{"formula": "a-SiO2 with an OH site density of 4.1 sites/nm²", "case": "SiH2I2 adsorbed on a full inhibitor layer of (dimethylamino)trimethylsilane (bound by SiMe3(NMe2) + H* → SiC3H9* + C2H7N; 2.8 per nm²), surface cell area 1.45 nm²", "xc": "optB88-vdW//r2SCAN+rVV10", "remark": "not checked against measurements; one patch of a glass that a learned potential made; the slab has a lower form", "molecular adsorption energy (negative if bound) [eV]": -0.58}
{"formula": "bare Cu(111) surface", "case": "reaction HfCl4 → HfCl3* + Cl* at a full inhibitor layer of octylphosphonic acid (bound by OctPO3H2 → PC8H18O3* + ½ H2; 5.4 per nm²), less one molecule per cell,, 1.48 nm² slab cell, gas phase at 10 Pa", "xc": "transition-state theory on rev-vdW-DF2//r2SCAN+rVV10", "remark": "not checked against measurements; from a constrained structure, not a true saddle; the inhibitors move aside, over an unknown barrier; the reference layer relaxed to a lower form; the top may be a constrained point on the way into the layer; with estimated vibrations", "log10 of the rate constant of the reaction from the adsorbed state in s⁻¹ (250 °C)": -3.3}
{"formula": "bare W(110) surface", "case": "reaction Hf(NMe2)4 → C8H23HfN4* + H* (by C-H scission; Hf(NMe2)4 = tetrakis(dimethylamido)hafnium) at a full inhibitor layer of phenol (bound by phenol → C6H5O* + ½ H2; 2.7 per nm²), surface cell area 1.48 nm²", "xc": "r2SCAN+rVV10", "remark": "not checked against measurements", "transition-state energy (relative to the separated reactants) [eV]": -0.08, "activation barrier (from the adsorbed state) [eV]": 0.95, "shift of the transition-state energy by the inhibitor (inhibited less uninhibited surface, each at its best site) [eV]": 3.54}
{"formula": "amorphous HfO2 with 6.7 × 10¹⁴ F atoms/cm²", "case": "HfCl4 adsorbed, surface cell area 1.19 nm²", "xc": "r2SCAN+rVV10", "remark": "not checked against measurements; includes a rearrangement of the surface; one patch of a glass that a learned potential made; the slab has a lower form", "molecular adsorption energy (negative if bound) [eV]": -1.95}
{"formula": "bare TiN(100) surface", "case": "tricarbonyl(trimethylenemethane)ruthenium adsorbed on a full inhibitor layer of dichlorodimethylsilane (bound by SiMe2Cl2 → SiC2H6Cl* + Cl*; 1.7 per nm²), less one molecule per cell,, surface cell area 1.78 nm²", "xc": "transition-state theory on r2SCAN+rVV10", "remark": "not checked against measurements; its electronic state is in doubt; with estimated vibrations", "Arrhenius activation energy of molecular desorption (250 °C) [eV]": 1.16, "log10 of the prefactor of molecular desorption in s⁻¹ (250 °C)": 19.3, "log10 of the rate constant of molecular desorption in s⁻¹ (150 °C)": 5.5, "log10 of the rate constant of molecular desorption in s⁻¹ (250 °C)": 8.2, "log10 of the rate constant of molecular desorption in s⁻¹ (350 °C)": 10.0}
{"formula": "bare Ru(0001) surface", "case": "reaction HfCp(NMe2)3 → Hf(C5H5)(NMe2)2* + NMe2* (HfCp(NMe2)3 = (cyclopentadienyl)tris(dimethylamido)hafnium) at a full inhibitor layer of 1-octanethiol (bound by OctSH → C8H17S* + ½ H2; 5.7 per nm²), 1.57 nm² slab cell, gas phase at 10 Pa", "xc": "transition-state theory on r2SCAN+rVV10", "remark": "not checked against measurements; a structure isn't fully relaxed; a surface atom is drawn up, over an unknown barrier; from a constrained structure, not a true saddle; the inhibitors move aside, over an unknown barrier; with estimated vibrations", "log10 of the prefactor of the reaction from the adsorbed state in s⁻¹ (250 °C)": 8.4, "log10 of the rate constant of the reaction from the adsorbed state in s⁻¹ (250 °C)": -71.0}